HfMnAu4 intermetallic (C2/m), [010]–[100] shear strain: +1.5% / DFT-r2SCAN / minimum optical phonon frequency ω_min at the Γ point (imaginary modes negative) 65.36 cm⁻¹
Na2TlInI4 (P2/m) / DFT-r2SCAN / minimum optical phonon frequency ω_min at the Γ point (imaginary modes negative) 25.73 cm⁻¹ / orientationally averaged electronic relative permittivity εr,∞ 4.290 / isotropically averaged refractive index n(λ → ∞) 2.071
InGa2Sb3 (I-4m2) / DFT-PBEsol / minimum optical phonon frequency ω_min at the Γ point (imaginary modes negative) 41.15 cm⁻¹ / lattice thermal conductivity (κxx + κyy + κzz)/3 at room temperature 11.63 W m⁻¹ K⁻¹ / κL (⊥ c, 300 K) 12.54 W m⁻¹ K⁻¹ / κph ∥ c at room temperature 9.811 W m⁻¹ K⁻¹ / directionally averaged lattice thermal conductivity at room temperature without isotope scattering 11.75 W m⁻¹ K⁻¹
TiCuGa2 intermetallic (P4/mmm) / DFT-PBEsol / minimum optical phonon frequency ω_min at the Γ point (imaginary modes negative) 131.5 cm⁻¹ / phonon-limited basal-plane resistivity at room temperature 14.44 μΩ cm / c-axis resistivity due to electron-phonon scattering at room temperature 9.603 μΩ cm / EPC constant λ 0.203 / electronic mean free path ℓ at room temperature 11.97 nm
YHfCu4Al2 (P-6m2) / MACE-MPA-0 (machine-learned potential) / minimum optical phonon frequency ω_min at the Γ point (imaginary modes negative) 83.14 cm⁻¹
Cd3HgZn2S6 (cadmium mercury zinc sulfide) (P3m1) / DFT-r2SCAN / minimum optical phonon frequency ω_min at the Γ point (imaginary modes negative) 22.50 cm⁻¹ / lattice thermal conductivity (κxx + κyy + κzz)/3 at room temperature 2.646 W m⁻¹ K⁻¹ / κL (⊥ c, 300 K) 3.293 W m⁻¹ K⁻¹ / directionally averaged lattice thermal conductivity at room temperature without isotope scattering 2.710 W m⁻¹ K⁻¹
rutile SnO2 (P42/mnm), -1% uniaxial strain along [001] / rigid-ion Morse (force field) / minimum optical phonon frequency ω_min at the Γ point (imaginary modes negative) 170.6 cm⁻¹
1T-TiS2 (P-3m1), [1-100]–[11-20] shear strain: +1.2% / DFT (LDA) / minimum optical phonon frequency ω_min at the Γ point (imaginary modes negative) 181.2 cm⁻¹
ZrMoSe4 (zirconium molybdenum selenide) (P-6m2), in the TiMoSe4 lattice / r2SCAN+rVV10 / minimum optical phonon frequency ω_min at the Γ point (imaginary modes negative) 23.64 cm⁻¹
TiRuNiAl intermetallic (F-43m) / DFT-r2SCAN / minimum optical phonon frequency ω_min at the Γ point (imaginary modes negative) 200.5 cm⁻¹ / EPC constant λ 0.301 / electronic mean free path ℓ at room temperature 5.183 nm
Zn3Al intermetallic (C2/m), ε_biax = +1% in the (010) plane / DFT-HSE06 / minimum optical phonon frequency ω_min at the Γ point (imaginary modes negative) 76.09 cm⁻¹
Rh2NiIn4 intermetallic (I4/mmm) / DFT-PBEsol / minimum optical phonon frequency ω_min at the Γ point (imaginary modes negative) 36.98 cm⁻¹ / phonon-limited basal-plane resistivity at room temperature 14.98 μΩ cm / c-axis resistivity due to electron-phonon scattering at room temperature 23.37 μΩ cm / EPC constant λ 0.384 / electronic mean free path ℓ at room temperature 7.953 nm
Tl2AgIrCl6 (P-3m1) / DFT-HSE06 / minimum optical phonon frequency ω_min at the Γ point (imaginary modes negative) 19.47 cm⁻¹
Ta3NbCo4Ge4 (P-43m), +0.5% uniaxial strain along [110] / DFT-PBEsol / minimum optical phonon frequency ω_min at the Γ point (imaginary modes negative) 120.1 cm⁻¹
IrAgCuAl intermetallic (F-43m), in the IrPdCuAl lattice / DFT-HSE06 / minimum optical phonon frequency ω_min at the Γ point (imaginary modes negative) 151.7 cm⁻¹
Ag3Cd2BiO6 (silver cadmium bismuth oxide) (C2/m), ε_biax = -3% in the (010) plane / MACE-MPA-0 (machine-learned potential) / minimum optical phonon frequency ω_min at the Γ point (imaginary modes negative) 28.30 cm⁻¹
LaCoIn5 intermetallic (P4/mmm) / PET-OMat-S (machine-learned potential) / minimum optical phonon frequency ω_min at the Γ point (imaginary modes negative) 59.60 cm⁻¹
Cd2Hg4STe5 (P3m1) / Stillinger-Weber (force field) / minimum optical phonon frequency ω_min at the Γ point (imaginary modes negative) 20.64 cm⁻¹
A15 Cr3Ge, ε_biax = -1% in the (001) plane / DFT-HSE06 / minimum optical phonon frequency ω_min at the Γ point (imaginary modes negative) 159.7 cm⁻¹
SrAu5Zn intermetallic (I-4m2) / PET-OMat-S (machine-learned potential) / minimum optical phonon frequency ω_min at the Γ point (imaginary modes negative) 24.82 cm⁻¹
MgIr2Sn2 (P-3m1), +1.5% biaxial strain in the (11-20) plane, other dimensions held / DFT-PBEsol / minimum optical phonon frequency ω_min at the Γ point (imaginary modes negative) 69.09 cm⁻¹
AlHf4N4 (I4/m), at 16 GPa / DFT-r2SCAN / minimum optical phonon frequency ω_min at the Γ point (imaginary modes negative) 131.7 cm⁻¹
CsMg4Sb3 (cesium magnesium antimonide) (P4/mmm), external pressure of 2 GPa / HISS+SOC / minimum optical phonon frequency ω_min at the Γ point (imaginary modes negative) 51.04 cm⁻¹
ScCd3AlO6 (scandium cadmium aluminum oxide) (R3m), in the ScZn3AlO6 lattice / DFT-r2SCAN / minimum optical phonon frequency ω_min at the Γ point (imaginary modes negative) -99.14 cm⁻¹ / orientationally averaged electronic relative permittivity εr,∞ 4.234 / isotropically averaged refractive index n(λ → ∞) 2.058